Calculated properties

* (101) surface of α-cristobalite SiO2 with 4.9 Q³ silanols/nm², band of the O-H stretch of hydrogen-bonded OH bonded to Si (the lower in wavenumber of 2 such; one mode per cell) at the reacting site before the step O-Ru(C5H5)(CO)2* + H2O → O-Ru(OH)(CO)2* + CpH (earlier: RuCpEt(CO)2 binds at O-H and loses Et as C2H6), 1.6 nm² cell: GGA-PBEsol average length of the bonds undergoing the stretching vibration 0.999 angstrom